DFT results

Calculations on the etch step (*N)2(*NH)Si(OH) + H2O(g) + H2O(g) → (*N)(*NH)Si(OH)2 + *NH + H2O(g) (H2O breaking the Si-N back bond (to *N), with a second H2O as the proton's relay) on (0001) surface of β-Si₃N₄ terminated by OH (6.0 nm⁻²) and NH (6.0 nm⁻²) (periodic slab with a lateral area of 1.50 nm²) with HSE06-D3(BJ)//r²SCAN+rVV10 (remark: not checked against measurements; a better way to the gas may need less; the surface is metastable, as it has a lower form) yield an energy required to desorb the volatile reaction product of 0.42 eV.
Calculations on the etch step (*O)3SiH + HF(g) + H2O(g) → (*O)2SiHF + *OH + H2O(g) (HF breaking the Si-O back bond, with H2O as the proton's relay) on α-cristobalite SiO2(101) with 4.9 Si-H per nm² (1.63 nm² cell) with rev-vdW-DF2//r²SCAN+rVV10 (remark: not checked against measurements; a better way to the gas may need less) yield an energy required to desorb the volatile reaction product of 0.49 eV.
Calculations on the etch step *SH + *SH → *S + H2S(g) (H2S forming from SH and a neighbouring SH; once the site has reacted with 2 HBr) on bare zinc-blende ZnS(110) (lateral cell area of 1.22 nm²) with HSE06-D3(BJ)//r²SCAN+rVV10 (remark: not checked against measurements; a better way to the gas may need less) yield a desorption energy of the gaseous reaction product of 1.06 eV.
With r²SCAN+rVV10, we obtain for the reaction O-H* + Zr(NEt2)4 → O-Zr(NEt2)3* + HNEt2 (first ligand exchange) on hydroxylated monoclinic ZrO₂ (1̄11) with a bridging OH density of 4.5 nm⁻² (periodic cell with a 1.33 nm² cross section) (remark: not checked against measurements; includes a rearrangement after desorption) a ΔE for desorption of the volatile product of -0.03 eV.